Calculations on InBSb2 [P-4m2] (-2% axial strain in the [100] direction) with HSE12s yield a calculated band gap of 0.0 eV. Calculations on AlMoO4 [Cmmm] with HSEsol yield a calculated band gap of 0.0 eV. Calculations on Al2In3P4Sb [Imm2] with HISS+SOC yield a calculated band gap of 1.6 eV. Calculations on Hg5Cd3S6Se2 [P3m1] with HSE06 yield a calculated band gap of 0.4 eV. With HSE06, we obtain for LaLuO2 [R-3m] a calculated band gap of 0.0 eV. With PBEsol, we obtain for BiRuTa [F-43m] a calculated band gap of 0.5 eV. With PBEsol0, we obtain for KGeO6I [P312] (+1.2% axial strain in the [1-100] direction) a calculated band gap of 5.6 eV. Calculations on AlGaTe2 [Pnma] with PBEsol yield a calculated band gap of 0.8 eV. With LC-ωPBE, we obtain for Pb2NaKBr6 [R3] (+1.6% axial strain in the [1-100] direction) a calculated band gap of 7.9 eV. With LDA, we obtain for Pd3Fe [P4/mmm] a calculated band gap of 0.0 eV. Experimentally, Pd3Fe (Pm-3m) has a band gap of 0 eV (a metal, no gap). Calculations on Ag3SeF2 [Immm] with LDA yield a calculated band gap of 0.0 eV. Calculations on MoAs (molybdenum monoarsenide) [P-6m2] (keeping the MoP lattice) with PBEsol yield a calculated band gap of 0.0 eV.